DFT results

TlIn2WO3F3 (#146) by PET-OMat-S (machine-learned potential) (remark: doubtful: the cell and its end members may not have kept one structure) → energy of mixing from Tl3WO3F3 and In3WO3F3 in the R3 structure 3.827 meV/atom